First-principles data

Formula  System  Theory  Remark  Adiabatic ionization energy [eV]
gaseous TiO  name: titanium monoxide  B2GP-PLYP-D3(BJ)//ωB97X-D3(BJ)  this method's mean absolute error is over its lab check's limit  6.81
gaseous BBr2(NCMe)  name: (acetonitrile)dibromoboron  ωB97M-V//ωB97X-D3(BJ)  not checked against measurements  6.32